First-principles data

Compound & Symmetry & Case & Method & Result \\
\hline
Sr2MnCoO6 & P4/mmm & -1.6% biaxial strain in the (100) plane & LDA & V/N 10.2 Å3/atom \\
Cs2PbSe3 & C2/m & - & HSE06@PBE & calculated E_gap 1.70 eV \\
ordered Sc0.25Al0.75N & P3m1 & - & GGA-PBE & lowest optical-branch frequency at the BZ center (negative for an imaginary mode) 119.1 cm-1; one-third of the trace of the high-frequency dielectric tensor 5.287 \\
PbSrTi2O6 & P4mm & - & r²SCAN & direction-averaged hole mass mh (harmonic mean) 1.515 m_e \\